DFT results

With HSE06 on r2SCAN geometries, we obtain for an O atom (bonded to 1 Ga and 2 Zn; to 1 In and 3 Zn without the defect; 2.83 Å from the defect) at interstitial H (charge -1; as H on metal; nearest metals Zn at 1.7 Å, Zn at 1.7 Å, Zn at 2.6 Å, Zn at 2.7 Å and Zn at 3.0 Å) in a-InGaZnO (In:Ga:Zn = 2:1:3) (remark: such values missed their lab check; a learned potential made the glass; usually not the lowest form at this charge; includes a lasting rearrangement of the glass) a ¹⁷O C_Q of 2.93 MHz.

With r²SCAN, we obtain for an O atom (bonded to 3 Ga; 3.68 Å from the defect) at interstitial H (charge -1; as a hydroxyl; nearest metals Ga at 2.3 Å, Ga at 2.6 Å, In at 2.7 Å, Ga at 2.8 Å and Ga at 3.1 Å) in amorphous In-Ga oxide (In:Ga = 1:5) (remark: such values missed their lab check; a learned potential made the glass; metals trap two of the electrons, and in HSE06 such forms are almost never as stable as charge +1) a ¹⁷O C_Q of 5.14 MHz and an electric field gradient asymmetry parameter of 0.74.

Calculations on an O atom (bonded to 3 In and 1 Zn; 3.62 Å from the defect) at an O vacancy holding two H (charge 0; as two H on metals; the missing O was bonded to 4 In; nearest metals In at 1.7 Å, In at 2.4 Å, In at 2.4 Å, In at 2.8 Å and Zn at 3.7 Å) in amorphous indium-zinc oxide (2:1 In:Zn) with LAK on r2SCAN geometries (remark: such values missed their lab check; a learned potential made the glass; includes a lasting rearrangement of the glass) yield a ¹⁷O C_Q of -2.13 MHz.

Calculations on an O atom (bonded to 3 Ga at 1.85 to 1.95 Å) in amorphous gallium-zinc oxide (5:1 Ga:Zn) (no defects, quench #5) with r2SCAN with semicore states (remark: such values missed their lab check; a learned potential made the glass) yield a ¹⁷O C_Q of 6.63 MHz.

Calculations on an O atom (bonded to 1 Ga and 3 Zn at 1.87 to 2.10 Å) in amorphous Ga-Zn oxide (Ga:Zn = 2:1) (defect-free, quenched sample 3) with LAK on r2SCAN geometries (remark: such values missed their lab check; a learned potential made the glass) yield a ¹⁷O C_Q of -3.54 MHz.

With LAK on r2SCAN geometries, we obtain for an O atom (bonded to 3 Ga; 3.97 Å from the defect) at an O vacancy holding one H (charge +1; as H on metal; the missing O was bonded to 3 Ga; nearest metals Ga at 1.7 Å, Ga at 1.9 Å, Ga at 2.3 Å, Ga at 3.0 Å and Ga at 3.7 Å) in amorphous Ga2O3 (remark: such values missed their lab check; a learned potential made the glass) a ¹⁷O C_Q of 5.19 MHz.

Calculations on an O atom (bonded to 3 In; 3.95 Å from the defect) at interstitial H (charge -1; as a hydroxyl; nearest metals Ga at 2.7 Å, Zn at 2.7 Å, In at 2.8 Å, In at 3.0 Å and In at 3.2 Å) in amorphous In-Ga-Zn oxide (In:Ga:Zn = 10:1:1) with LAK on r2SCAN geometries (remark: such values missed their lab check; a learned potential made the glass; it may ionize in a larger cell; metals trap two of the electrons, and in HSE06 such forms are almost never as stable as charge +1; includes a lasting rearrangement of the glass) yield a ¹⁷O C_Q of 4.21 MHz.

Calculations on an O atom (neighbours Zn at 1.97 Å (which has 4 O), Zn at 2.01 Å (4 O), Zn at 2.01 Å (4 O), Zn at 2.10 Å (4 O); 2.02 Å from the defect) at an O vacancy (charge +2; the missing O was bonded to 4 Zn; nearest metals Zn at 1.9 Å, Zn at 2.0 Å, Zn at 2.1 Å, Zn at 2.9 Å and Zn at 3.3 Å) in amorphous indium-zinc oxide (1:5 In:Zn) with LAK on r2SCAN geometries (remark: such values missed their lab check; a learned potential made the glass) yield a ¹⁷O C_Q of 1.82 MHz and an electric field gradient asymmetry parameter of 0.74.

Calculations on an O atom (bonded to 2 In, 1 Ga and 1 Zn at 1.95 to 2.30 Å) (the higher in coupling of 2 such) in amorphous In-Ga-Zn oxide (In:Ga:Zn = 2:1:1) (defect-free, quenched sample 8) with r2SCAN with semicore states (remark: such values missed their lab check; a learned potential made the glass) yield a ¹⁷O C_Q of -1.58 MHz.

With HSE06 on r2SCAN geometries, we obtain for an O atom (bonded to 3 In; to 3 In and 1 Ga without the defect; 2.65 Å from the defect) at an O vacancy (charge +2; the missing O was bonded to 4 In; nearest metals In at 2.3 Å, In at 2.4 Å, In at 2.6 Å, In at 2.7 Å and Ga at 3.3 Å) in a-InGaZnO (In:Ga:Zn = 3:2:1) (remark: such values missed their lab check; a learned potential made the glass; the structure isn't a minimum in HSE06) a ¹⁷O C_Q of 3.48 MHz.

Calculations on an O atom (bonded to 3 In and 1 Zn; 3.58 Å from the defect) at an O vacancy holding two H (charge 0; as two H on metals; the missing O was bonded to 1 In and 3 Zn; nearest metals In at 2.0 Å, Zn at 2.1 Å, Zn at 2.1 Å, Zn at 2.3 Å and In at 3.3 Å) in amorphous In-Zn oxide (In:Zn = 1:3) with LAK on r2SCAN geometries (remark: such values missed their lab check; a learned potential made the glass) yield a ¹⁷O C_Q of 3.70 MHz.

Calculations on an O atom (bonded to 3 In and 1 Zn; 2.82 Å from the defect) at an O vacancy holding two H (charge 0; as two H on metals; the missing O was bonded to 4 Zn; nearest metals Zn at 1.9 Å, Zn at 1.9 Å, Zn at 1.9 Å, Zn at 2.2 Å and Ga at 3.5 Å) in amorphous In-Ga-Zn oxide (In:Ga:Zn = 5:1:6) with r²SCAN (remark: such values missed their lab check; a learned potential made the glass) yield a ¹⁷O C_Q of -1.79 MHz and an electric field gradient asymmetry parameter of 0.84.

With LAK on r2SCAN geometries, we obtain for an O atom (bonded to 1 In and 2 Ga; 3.62 Å from the defect) at an O vacancy (charge 0; the missing O was bonded to 1 In and 2 Ga; nearest metals Ga at 1.6 Å, Ga at 1.6 Å, In at 2.3 Å, Ga at 3.5 Å and Ga at 3.8 Å) in a-InGaZnO (In:Ga:Zn = 2:3:1) (remark: such values missed their lab check; a learned potential made the glass) a ¹⁷O C_Q of 4.58 MHz.

With HSE06 on r2SCAN geometries, we obtain for an O atom (bonded to 2 Ga and 2 Zn; to 2 Ga and 1 Zn without the defect; 3.46 Å from the defect) at an O vacancy holding one H (charge -1; as H on metal; the missing O was bonded to 2 Ga and 1 Zn; nearest metals Zn at 1.7 Å, Ga at 1.7 Å, Ga at 2.1 Å, Zn at 3.4 Å and Ga at 3.5 Å) in amorphous Ga-Zn oxide (Ga:Zn = 1:1) (remark: such values missed their lab check; a learned potential made the glass; metals trap two of the electrons; the sign means little, as η is near 1) a ¹⁷O C_Q of -2.68 MHz.

With r²SCAN, we obtain for an O atom (bonded to 2 Ga and 2 Zn; 3.78 Å from the defect) at interstitial H (charge +1; as a hydroxyl; nearest metals Ga at 2.3 Å, Zn at 2.4 Å, Zn at 2.4 Å, Ga at 2.7 Å and Ga at 3.0 Å) in a-InGaZnO (In:Ga:Zn = 1:4:1) (remark: such values missed their lab check; a learned potential made the glass) a ¹⁷O C_Q of 2.99 MHz and an electric field gradient asymmetry parameter of 0.77.

With r²SCAN, we obtain for an O atom (bonded to 3 In; to 4 In without the defect; 3.84 Å from the defect) at an O vacancy (charge +2; the missing O was bonded to 4 In; nearest metals In at 2.2 Å, In at 2.3 Å, In at 2.3 Å, In at 2.5 Å and In at 3.6 Å) in amorphous indium-gallium oxide (2:1 In:Ga) (remark: such values missed their lab check; a learned potential made the glass) a ¹⁷O C_Q of -4.22 MHz and an electric field gradient asymmetry parameter of 0.56.